Computed values

formula  case  functional  remark  A_iso(¹³C) [MHz]  anisotropic ¹³C HFC A_aniso (A∥ = A_iso + 2A_aniso) [MHz]
diamond (carbon)  germanium–vacancy pair (GeC–VC), charge -1, spin 1/2, about C2h symmetry, nucleus: C with 4 C at 1.53 to 1.56 Å, 1.53 Å from the atom with the most spin, mean of 4 alike  r2SCAN on HSE06 geometries  in a test radical the isotropic part was over 25% off the all-electron value  -6.94  0.53